Computed values

Formula  Space group  Method  Remark  Result
V2Ti3Cr3Li4O16  P1, No. 1  r2SCAN  -  maximum local moment m_max 2.35 Bohr magnetons; μ_0M 0.00 T; energy of the lowest non-ferromagnetic order relative to the ferromagnetic state -25 meV per magnetic atom
OsIn31Te16S32  Cm, No. 8  r2SCAN+rVV10  the magnetic order is undecided  maximum local moment m_max 0.39 Bohr magnetons; μ_0M 0.00 T; energy of the lowest non-ferromagnetic order relative to the ferromagnetic state 0.0 meV per magnetic atom
CoZn23Cd8Te32  P-42m, No. 111  PBEsol  -  maximum local moment m_max 2.00 Bohr magnetons; μ_0M 0.00 T; energy of the lowest non-ferromagnetic order relative to the ferromagnetic state -6 meV per magnetic atom
Cu7NiCr8O32  P-1  r2SCAN+U  the magnetic order is undecided  maximum local moment m_max 1.69 Bohr magnetons; μ_0M 0.06 T; energy of the lowest non-ferromagnetic order relative to the ferromagnetic state -1 meV per magnetic atom
TlFe2Tm6  Immm, No. 71  r2SCAN  4f moments left out  maximum local moment m_max 2.29 Bohr magnetons; μ_0M 0.12 T; absolute DOS spin polarization at E_F 13 %; energy of the lowest non-ferromagnetic order relative to the ferromagnetic state 9 meV per magnetic atom
AgSr4Ba11O16  I4/mmm, No. 139  r2SCAN0  -  maximum local moment m_max 0.36 Bohr magnetons; μ_0M 0.00 T
ScTiO  P4/nmm  r2SCAN+rVV10  -  maximum local moment m_max 0.58 Bohr magnetons; μ_0M 0.00 T; absolute DOS spin polarization at E_F 0.00 %; energy of the lowest non-ferromagnetic order relative to the ferromagnetic state -32 meV per magnetic atom
C14 Co3Mo2Si  -  r2SCAN  the magnetic order is undecided  maximum local moment m_max 0.72 Bohr magnetons; μ_0M 0.11 T; absolute DOS spin polarization at E_F 19 %; energy of the lowest non-ferromagnetic order relative to the ferromagnetic state -2 meV per magnetic atom